Simulation summary

1. TiSi$_2$ in No. 63, C49 structure, axes a < c < b, uniaxial tension along [100], other stresses relaxed: RPBE (remark: not checked against measurements; in r2SCAN an instability sets in before the peak) engineering tensile strain at peak stress 17.5 %
2. CdS in No. 186, WZ, [2$\bar{1}$$\bar{1}$0] tension, other σ$_{ij}$ = 0: RPBE (remark: not checked against measurements) engineering tensile strain at peak stress 25 %
3. ZrO2 in P42/nmc, tetragonal structure, in tension along [110], other stresses relaxed: RPBE (remark: not checked against measurements; in r2SCAN an instability sets in before the peak) engineering tensile strain at peak stress 40 %
4. Pt in No. 225, stretched along [111], otherwise unconstrained: RPBE (remark: not checked against measurements; sensitive to the electronic smearing; in r2SCAN an instability sets in before the peak) engineering tensile strain at peak stress 22.5 %
5. Zr in No. 194, stretched along [2$\bar{1}$$\bar{1}$0], otherwise unconstrained: RPBE (remark: not checked against measurements) engineering tensile strain at peak stress 5.0 %
6. BN in No. 186, WZ, [2$\bar{1}$$\bar{1}$0] tension, other σ$_{ij}$ = 0: DFT (PBEsol) (remark: not checked against measurements; in r2SCAN an instability sets in before the peak) engineering tensile strain at peak stress 25 %
7. Mo$_2$C in No. 60, ζ-Fe$_2$N-type structure (a < c < b), uniaxial tension along [100], other stresses relaxed: DFT (PBEsol) (remark: not checked against measurements) engineering tensile strain at peak stress 15 %
8. CdSe in No. 216, stretched along [111], otherwise unconstrained: r2SCAN meta-GGA (remark: not checked against measurements) engineering tensile strain at peak stress 16.4 %
9. Rh in Fm-3m, in tension along [221], other stresses relaxed: DFT (PBEsol) (remark: not checked against measurements; in r2SCAN an instability sets in before the peak) engineering tensile strain at peak stress 10 %
10. TaN in No. 189, ε-phase, tensile loading axis [10$\bar{1}$0], lateral and shear stresses relaxed: r2SCAN meta-GGA (remark: not checked against measurements) engineering tensile strain at peak stress 20 %
11. AlRh in No. 221, stretched along [111], otherwise unconstrained: RPBE (remark: not checked against measurements; in r2SCAN an instability sets in before the peak) engineering tensile strain at peak stress 25 %
12. WC in No. 187, WC-type phase, stretched in the [10$\bar{1}$1] direction under uniaxial stress conditions: r2SCAN meta-GGA (remark: not checked against measurements) engineering tensile strain at peak stress 12.5 %